First-principles data

| compound | space group | system | method | remark | result |
|---|---|---|---|---|---|
| alpha-quartz SiO₂ | No. 154 | platinum incorporated on the silicon sublattice | DD-RSH-CAM | - | 0–0 transition energy for electron capture starting from charge state 0 5.74 eV; reorganization energy for electron capture by the q = 0 defect 1.28 eV; average phonon energy ⟨ħω⟩ for electron trapping at a defect of charge 0 101 meV; lower-bound Huang-Rhys factor for capture of an electron by the defect with charge 0 12.6; classical electron capture barrier ΔE_b (initial charge 0) 3.90 eV; emission peak energy for radiative electron capture in charge state 0 4.46 eV |
| alpha-As₂Se₃ | - | zinc interstitial | DD-RSH-CAM | a lower state may be missing; this method missed its lab check | transition level ε(2+/0) measured from the VBM 1.37 eV; transition level ε(2+/0) measured down from the CBM 0.82 eV |
| amorphous InGaZnO₄ | - | O atom (bonded to 1 In, 1 Ga and 2 Zn; 3.04 Å from the defect) at an O vacancy holding one H (charge +1; as H on metal; the missing O was bonded to 2 Ga and 1 Zn; nearest metals Ga at 1.9 Å, Zn at 2.4 Å, Ga at 2.9 Å, Ga at 3.0 Å and In at 3.5 Å) | LAK on r²SCAN geometries | such values missed their lab check; a learned potential made the glass | ¹⁷O NMR quadrupolar coupling parameter C_Q 2.11 MHz |
| gas-phase dissociative electron attachment e⁻ + MgCl(OiPr) → MgCl + OiPr⁻ | - | - | CCSD(T)//ωB97X-D3(BJ) | not checked against measurements | thermochemical threshold at 0 K 2.42 eV |
| a-InZnO (In:Zn = 1:1) | - | O atom (bonded to 1 In and 2 Zn; to 3 In and 1 Zn without the defect; 1.49 Å from the defect) at interstitial H (charge -1; as a hydroxyl; nearest metals Zn at 2.5 Å, Zn at 2.6 Å, Zn at 2.7 Å, In at 2.8 Å and Zn at 3.0 Å) | r²SCAN | not checked against measurements; a learned potential made the glass; it may ionize in a larger cell; metals trap two of the electrons, and in HSE06 such forms are almost never as stable as charge +1; includes a lasting rearrangement of the glass; without the cell's charged background, about 0.2 eV higher per unit of positive charge; with the core hole its sign may differ | initial-state O 1s binding energy relative to the average for oxygen in the defect-free film -0.53 eV; initial-state contribution to the O 1s binding energy shift, referenced to the same atom with no defect present -0.32 eV |
| gas-phase reaction Ir(allyl)(CO)2 + NH3 → Ir(NH2)(CO)2 + propene | - | - | PBE0-D3(BJ) | not checked against measurements; the saddle lies below the separated products; the barrier from the reactants' complex may be much higher | one-step enthalpic barrier at 298 K, measured from the isolated reactants 48.5 kJ/mol; S(TS) − ΣS(separated reactants) at 298 K and 1 bar, one step -149 J/(mol K) |
| the reaction Rh(MeCp)* + H* → Rh* + MeCpH* on Rh(111) | - | MeCpH: 1-methylcyclopentadiene | r²SCAN+rVV10//rev-vdW-DF2 | this method puts whole depositions too far uphill; the slab's lower magnetic state isn't used | ΔE_r (each adsorbed species calculated separately) 0.77 eV |
| wurtzite GaN | - | arsenic incorporated on the nitrogen sublattice, charge +1, 1 unpaired electron, no free-carrier scattering, averaged over directions | HSE06 (partly with r²SCAN force constants) + T-matrix and Boltzmann transport | the same calculation in r2SCAN missed its lab check on dopants that give free carriers; the defect's scattering is probably a little low; leaves out scattering by the defect's spin or reorientation; rough, as its electronic state depends on the k-points | defect concentration at which κ_latt(300 K) is 10% below its defect-free value 2.5e+18 per cm³; defect concentration at which κ_latt(300 K) is 50% below its defect-free value 3.7e+19 per cm³ |
| clean (110) facet of W | - | reaction Hf(NMe2)4 → Hf(NMe2)3* + NMe2* (Hf(NMe2)4 = tetrakis(dimethylamido)hafnium) at a full inhibitor layer of HCOOH (bound by HCOOH → CHO2* + ½ H2; 7.4 per nm²), less one molecule per cell,, 1.48 nm² cell | optB88-vdW//r²SCAN+rVV10 | not checked against measurements; the inhibitors move aside, over an unknown barrier | transition-state energy relative to the separated reactants 0.72 eV; activation barrier from the adsorbed state 1.77 eV; ΔE_TS = E_TS(with inhibitor) − E_TS(without inhibitor), best site on each surface 3.68 eV; reaction energy with the products still adsorbed, referenced to the separated reactants -0.16 eV |
| hydrogen interstitial near the heterointerface of an amorphous HfO₂ film on amorphous InGa₃Zn₂O₈ | - | 4.9 Å into the amorphous InGa3Zn2O8 from interface 1, bonded to 1 O at charge +1, bonded to 1 Ga + 1 Zn at charge -1 | HSE06 | one site in one model; a metastable level; a charge may be bound only by the small cell; this method missed its lab check | ε(0/-1) − E_VBM, a-InGa₃Zn₂O₈ 1.50 eV; (0/-1) charge transition level below the CBM of amorphous InGa₃Zn₂O₈ 1.36 eV; ε(0/-1) − E_VBM, a-HfO₂ 1.09 eV; (0/-1) charge transition level below the CBM of amorphous HfO₂ 4.47 eV |
| clean TiN(100) surface | - | reaction MoCl5 → MoCl4* + Cl* at a full inhibitor layer of trimethoxy(phenyl)silane (bound by SiPh(OMe)3 → SiC8H11O2* + CH3O*; 1.1 per nm²), less one molecule per cell,, 1.78 nm² cell, gas at 10 Pa | transition-state theory on rev-vdW-DF2//r²SCAN+rVV10 | not checked against measurements; the product can fall back, so it assumes a further step that takes 1 s; with estimated vibrations | common logarithm of the net per-site reaction rate in s⁻¹ at 250 °C, competition from other reactions ignored 2.3; common logarithm of the net per-site reaction rate in s⁻¹ at 400 °C, competition from other reactions ignored 1.9; common logarithm of the net per-site reaction rate in s⁻¹ at 550 °C, competition from other reactions ignored 1.7 |
| uncovered (111) face of iridium | - | C atom (in C14H17Ru; bonded to H and 2 C, and to Ir of the surface; one of 2 alike) of reacted Ru(EtCp)2 (split into C14H17Ru (on Ir) and H (on Ir)), coverage 0.98 per nm² | r²SCAN+rVV10 | other products may be lower | C–H bond length 1.09 Å; minimum C–C bond length 1.44 Å; longest C–C bond length 1.48 Å; length of the C-Ir bond to the substrate 2.12 Å; z coordinate relative to the highest non-hydrogen atom of the slab without adsorbate 2.1 Å |
| gaseous Zn(MeCp) | - | name: (methylcyclopentadienyl)zinc | ωB97X-D3(BJ) | - | length of the shortest bond between central Zn and ligand C 2.299 Å; longest Zn(center)–C(ligand) distance 2.313 Å |
| (001)-oriented polar orthorhombic Hf₀.₅Zr₀.₅O₂ (space group Pca2_1) between short-circuited titanium-terminated TiN(111) electrodes | - | 8 cation planes thick, ordered alloy, rock-salt TiN strained to fit the film, abrupt single-domain model, polarization counted from cubic fluorite, with 1/2 F added for each outermost cation at its top interface, polarized away from the top interface | HSE06 band edges on the r²SCAN+rVV10 line-up | this method missed its lab check | n-type SBH (polarization away from the interface) 0.98 eV; electron Schottky barrier height with polarization pointing toward the interface 0.96 eV; hole Schottky barrier height with polarization pointing away from the interface 4.77 eV; hole Schottky barrier height with polarization pointing toward the interface 4.79 eV |
| diamond cubic Si | No. 227 | cobalt–germanium complex (Coᵢ–Ge_Si), charge +1, spin 1, about C2v symmetry, nucleus: Si with 3 Si at 2.35 to 2.39 Å, 1 Ge at 2.43 Å and 1 Co at 2.44 Å, 2.44 Å from the atom with the most spin, mean of 2 alike | HSE06 | the isotropic part lacks core polarization | ²⁹Si isotropic hyperfine coupling constant -6.21 MHz; axial spin-dipolar term b of the ²⁹Si A-tensor (A∥ = a_iso + 2b) 0.97 MHz |
| amorphous In-Ga-Zn-O (In:Ga:Zn = 2:3:1) | - | O atom (bonded to 1 In, 1 Ga and 2 Zn; 3.18 Å from the defect) at an O vacancy (charge 0; the missing O was bonded to 1 In, 1 Ga and 1 Zn; nearest metals Ga at 1.4 Å, Zn at 2.0 Å, In at 2.0 Å, In at 3.3 Å and Zn at 3.4 Å) | LAK on r²SCAN geometries | such values missed their lab check; a learned potential made the glass | ¹⁷O NMR quadrupolar coupling parameter C_Q -2.61 MHz |
| amorphous In-Ga-Zn oxide (In:Ga:Zn = 5:1:3) | - | Zn atom (bonded to 4 O; 3.84 Å from the defect) at interstitial H (charge +1; as a hydroxyl; nearest metals Zn at 2.3 Å, In at 2.6 Å, In at 2.7 Å, In at 2.8 Å and In at 2.9 Å) | HSE06 on r²SCAN geometries | such values missed their lab check; a learned potential made the glass; the sign means little, as η is near 1 | C_Q (e²qQ/h) of ⁶⁷Zn -23.7 MHz |
| gaseous CrO2(OH) | - | name: hydroxodioxochromium | ωB97M-V//ωB97X-D3(BJ) | - | Cr 3d character of the excess-electron orbital in the relaxed anion 55 %; O 2p character of the excess-electron orbital in the relaxed anion 39 %; fraction of the excess-electron orbital not spanned by the occupied free-atom shells at the anion equilibrium geometry 6 %; r_rms of the extra electron's orbital in the relaxed anion 1.3 Å |
| clean (110) facet of Mo | - | reaction C6H6N* + H2 → aniline + H* at a full inhibitor layer of aniline (bound by aniline → C6H6N* + ½ H2; 2.6 per nm²), 1.54 nm² cell, gas at 10 Pa | transition-state theory on rev-vdW-DF2//r²SCAN+rVV10 | r2SCAN+rVV10 missed its lab check on layers' densities and losses; a higher saddle may lie on the way | activation energy for reaction out of the adsorbed state from the Arrhenius equation at 250 °C 1.15 eV; log10(k/s⁻¹) from the adsorbed state at 250 °C -1.5; lg(k_rev/s⁻¹), T = 250 °C 2.7; log10 of the reaction probability at 250 °C -19.4 |
| H₂SO₄-mediated Si–N bond cleavage in the Si(NHSiH₃)₂(OH)-NHSiH₃ cluster model of SiN_x in water | - | 3 further explicit waters, etchant at 1 mol/L, its parts already together, associative path | PBE0-D3(BJ)/SMD//B3LYP-D4 | this method missed its lab check; ωB97M-V's Si-N barriers are far below those from measured etch rates | largest free energy barrier at 25 °C measured from the reactants or any preceding minimum 27.6 kJ/mol; log10(k_Eyring/s⁻¹) per bond at 25 °C with 1 mol/L pre-associated etchant 8.0 |
| a-Si₃N₄ with an areal density of 4.3 per nm² for NH₂ and 4.3 per nm² for NH | - | reaction C2H7ClNSi* + H* → C2H8ClNSi at a full inhibitor layer of dichlorodimethylsilane (bound by SiMe2Cl2 + H* → SiC2H6Cl* + HCl; 2.6 per nm²), 1.16 nm² cell | transition-state theory on optB88-vdW//r²SCAN+rVV10 | r2SCAN+rVV10 missed its lab check on layers' densities and losses; its edge-sharing tetrahedra may be unusually reactive; one patch of a glass that a learned potential made; the products lie above the transition state; the slab has a lower form | Arrhenius E_a,fwd at 250 °C 2.24 eV; log10(k_f/s⁻¹) at 250 °C -8.5 |
| a-InGaO (In:Ga = 1:5) | - | O atom (bonded to 4 Ga; 3.08 Å from the defect) at interstitial H (charge -1; as a hydroxyl; nearest metals Ga at 2.3 Å, Ga at 2.4 Å, In at 2.6 Å, Ga at 2.8 Å and Ga at 3.0 Å) | r²SCAN | not checked against measurements; a learned potential made the glass; metals trap two of the electrons, and in HSE06 such forms are almost never as stable as charge +1; without the cell's charged background, about 0.2 eV higher per unit of positive charge; with the core hole its sign may differ | initial-state O 1s binding energy relative to the average for oxygen in the defect-free film 0.55 eV; initial-state contribution to the O 1s binding energy shift, referenced to the same atom with no defect present -0.10 eV |
| wurtzite AlN with Yb on 33.3% of the cation sites | - | stress-free, one quasi-random Al32Yb16N48 cell, lowest unconstrained path found for polarization reversal in 48 formula units | PBEsol | not checked against measurements | energy barrier for polarization reversal 45.6 meV per formula unit |
| CsCl-type RuAl(110) with 3.2 Cl/nm² at its interface with another CsCl-type RuAl(110) | - | listed from the bottom up, close-packed rows parallel | PBEsol | the same calculation in r2SCAN missed its lab check; an idealized interface | minimum work of separation 3.26 J/m² |